Computed values

Formula  Case  Functional  Remark  Log10 of the net rate per site in s⁻¹, ignoring competing reactions (250 °C)  Log10 of the net rate per site in s⁻¹, ignoring competing reactions (400 °C)  Log10 of the net rate per site in s⁻¹, ignoring competing reactions (550 °C)
aminated monoclinic HfO2(001), with 3.8 bridging NH2 and 3.8 bridging OH per nm²  reaction N-H* + MoO2Cl2 → N-MoO2Cl* + HCl at a full inhibitor layer of aniline (bound by aniline + NH2* → C6H6N* + NH3; 3.8 per nm²), less one molecule per cell,, 1.06 nm² cell, gas at 10 Pa  transition-state theory on rev-vdW-DF2//r2SCAN+rVV10  not checked against measurements; an unconfirmed saddle; the slab has a lower form; with estimated vibrations  0.9  0.3  0.0